{"formula": "(110) MgHf2N3I surface", "sg": "P4/mmm", "case": "9.0 Å thin film", "xc": "LDA", "DOS within ~0.2 eV of EF [states/eV per atom]": 0.261}
{"formula": "Ta2C", "case": "film with its surfaces parallel to the (10-10) planes, thickness ≈ 8 Å, Ti substituted for the outermost Ta", "xc": "PBEsol", "DOS within ~0.2 eV of EF [states/eV per atom]": 0.778, "spin polarization P close to the Fermi level [%]": 31.84}
{"formula": "(010) YNbSi4 surface", "sg": "Amm2", "case": "7.3 Å thin film", "xc": "PBE", "DOS within ~0.2 eV of EF [states/eV per atom]": 0.587}
{"formula": "InAl6", "case": "film with its surfaces parallel to the (100) planes, approximately 14 Å thick, {221} in cubic notation, with zinc replacing the outermost aluminum", "xc": "PBEsol", "DOS within ~0.2 eV of EF [states/eV per atom]": 0.402}
{"formula": "(101) Hf4NiP surface", "sg": "P4/mcc", "case": "6.0 Å thin film", "xc": "PBEsol", "DOS within ~0.2 eV of EF [states/eV per atom]": 1.020}
{"formula": "(11-20) CoCu surface", "sg": "P-6m2", "case": "7.4 Å thin film", "xc": "PBE", "DOS within ~0.2 eV of EF [states/eV per atom]": 1.084, "spin polarization P close to the Fermi level [%]": -67.72, "maximum local spin moment [μ_B]": 1.860}
{"formula": "(001) TaNb2C3 surface", "sg": "I4/mmm", "case": "13.4 Å thin film", "xc": "PBE", "DOS within ~0.2 eV of EF [states/eV per atom]": 0.320}
{"formula": "AlWMo", "sg": "I4mm", "case": "(100) surface, 8.1 Å film", "xc": "PBEsol", "DOS within ~0.2 eV of EF [states/eV per atom]": 0.805}
{"formula": "(10-11) GeP3 surface", "sg": "R-3m", "case": "5.1 Å thin film", "xc": "PBE", "DOS within ~0.2 eV of EF [states/eV per atom]": 0.217}
{"formula": "IrCo2Ag", "sg": "Pmmm", "case": "(110) surface, 6.4 Å film", "xc": "PBEsol", "remark": "doubtful", "DOS within ~0.2 eV of EF [states/eV per atom]": 1.168, "spin polarization P close to the Fermi level [%]": -48.56}
{"formula": "Pt2GeSi", "sg": "P21/m", "case": "(010) surface, 5.5 Å film", "xc": "RPBE", "DOS within ~0.2 eV of EF [states/eV per atom]": 0.472}
{"formula": "(100) WMo5 surface", "sg": "P2/m", "case": "5.4 Å thin film", "xc": "r²SCAN", "DOS within ~0.2 eV of EF [states/eV per atom]": 1.109}
{"formula": "(110) RuNiAl2 surface", "sg": "P4/mmm", "case": "10.5 Å thin film", "xc": "r²SCAN", "DOS within ~0.2 eV of EF [states/eV per atom]": 0.494}
{"formula": "(010) NiAl3 surface", "sg": "P21/m", "case": "7.2 Å thin film", "xc": "PBEsol", "remark": "doubtful", "DOS within ~0.2 eV of EF [states/eV per atom]": 0.506}
{"formula": "Ru2Al3", "case": "film with its surfaces parallel to the (001) planes, thickness ≈ 14 Å, Ge substituted for the outermost Al", "xc": "rSCAN", "DOS within ~0.2 eV of EF [states/eV per atom]": 0.236}
{"formula": "(10-10) TiCrSb2 surface", "sg": "P-3m1", "case": "14.0 Å thin film", "xc": "PW91", "DOS within ~0.2 eV of EF [states/eV per atom]": 0.549, "spin polarization P close to the Fermi level [%]": -6.76, "maximum local spin moment [μ_B]": 3.067}
{"formula": "(100) FeCo2Ni2 surface", "sg": "C2/m", "case": "7.1 Å thin film", "xc": "PBE", "DOS within ~0.2 eV of EF [states/eV per atom]": 1.155, "spin polarization P close to the Fermi level [%]": -72.18, "maximum local spin moment [μ_B]": 2.747}
{"formula": "(111) Rh surface", "sg": "Fm-3m", "case": "19.7 Å thin film", "xc": "PBEsol", "DOS within ~0.2 eV of EF [states/eV per atom]": 1.403}
{"formula": "HfZrC2", "sg": "P4/mmm", "case": "(110) surface, 4.7 Å film", "xc": "r²SCAN", "remark": "doubtful", "DOS within ~0.2 eV of EF [states/eV per atom]": 0.066}
{"formula": "MoPBr", "sg": "R3m", "xc": "PBE+D3(BJ)", "DOS within ~0.2 eV of EF [states/eV per atom]": 0.178, "Fermi-surface average of vF [10⁵ m/s]": 3.172}
{"formula": "(110) Be2MnCo surface", "sg": "Fm-3m", "case": "3.7 Å thin film", "xc": "PBE", "DOS within ~0.2 eV of EF [states/eV per atom]": 0.615, "spin polarization P close to the Fermi level [%]": -32.20, "maximum local spin moment [μ_B]": 3.190}
{"formula": "TaMo4", "sg": "I4/m", "xc": "rev-vdW-DF2", "DOS within ~0.2 eV of EF [states/eV per atom]": 0.486}
{"formula": "(110) MgAgAs-type YAuPb surface", "case": "11.9 Å thin film", "xc": "PBE", "DOS within ~0.2 eV of EF [states/eV per atom]": 0.453}
{"formula": "(100) Ca2Au2Pb surface", "sg": "P4/mbm", "case": "7.9 Å thin film", "xc": "r²SCAN", "remark": "doubtful", "DOS within ~0.2 eV of EF [states/eV per atom]": 0.522}
{"formula": "NiAl5", "sg": "C2/m", "xc": "PBEsol", "DOS within ~0.2 eV of EF [states/eV per atom]": 0.380}
{"formula": "NbW2Mo", "sg": "Imm2", "case": "(010) surface, 6.8 Å film", "xc": "PBEsol", "DOS within ~0.2 eV of EF [states/eV per atom]": 0.998}
{"formula": "(100) Au3CuSn4 surface", "sg": "C2/m", "case": "5.4 Å thin film", "xc": "PW91", "DOS within ~0.2 eV of EF [states/eV per atom]": 0.460}
{"formula": "TiNb2MoN4", "sg": "P-6m2", "xc": "PBEsol", "DOS within ~0.2 eV of EF [states/eV per atom]": 0.504}
{"formula": "(010) MoPAs surface", "sg": "Cmc21", "case": "11.6 Å thin film", "xc": "PBEsol", "DOS within ~0.2 eV of EF [states/eV per atom]": 0.355}
{"formula": "(110) Ti2CuAl surface", "sg": "Pmmm", "case": "7.0 Å thin film", "xc": "PBE", "DOS within ~0.2 eV of EF [states/eV per atom]": 1.193}
{"formula": "Tl", "case": "film with its surfaces parallel to the (0001) planes, thickness ≈ 14 Å, Al substituted for the outermost Tl", "xc": "LDA", "DOS within ~0.2 eV of EF [states/eV per atom]": 0.479}
{"formula": "SbNbSe4", "sg": "P2/m", "case": "ultrathin sheet, 3 layers thick", "xc": "PBE", "DOS within ~0.2 eV of EF [states/eV per atom]": 0.192}